Simulation summary

AlGaV2O8 [Cm]
functional: WC
remark: doubtful
harmonic average of the effective mass of holes over crystal directions: 3.135 m_0

Al2Se2Te [I41md]
functional: r²SCAN
harmonic average of the effective mass of holes over crystal directions: 1.593 m_0

trigonal Zn$_6$SSe$_4$Te [P3m1]
functional: PBEsol+U
harmonic average of the effective mass of holes over crystal directions: 0.297 m_0

triclinic In$_2$MgSeSTe$_2$ [P1]
functional: PBEsol
harmonic average of the effective mass of holes over crystal directions: 0.241 m_0
Hill shear modulus: 13.80 GPa
polycrystalline Young's modulus (Hill): 35.46 GPa
highest Gamma-point phonon wavenumber of the calculated cell: 312.7 cm⁻¹
ΔH$_{mix}$ relative to MgIn$_2$Se$_2$Te$_2$ (C2) and MgIn$_2$S$_2$Te$_2$ (C2): 0.245 meV/atom
Poisson's ratio from the Hill-averaged bulk and shear moduli: 0.284

monoclinic Mo$_2$WS$_5$Te [Cm]
functional: r²SCAN+D3(BJ)
harmonic average of the effective mass of holes over crystal directions: 0.846 m_0

monoclinic YBS$_3$ [C2/m]
functional: r²SCAN+D3(BJ)-ATM+SOC
harmonic average of the effective mass of holes over crystal directions: 0.769 m_0

rhombohedral TlRb$_2$KCl$_6$ [R-3]
functional: WC
remark: doubtful
harmonic average of the effective mass of holes over crystal directions: 2.804 m_0

orthorhombic AlIn$_3$Sb$_3$As [Pmm2]
functional: r²SCAN
remark: doubtful: the gap is so narrow that the bands may be inverted
harmonic average of the effective mass of holes over crystal directions: 0.061 m_0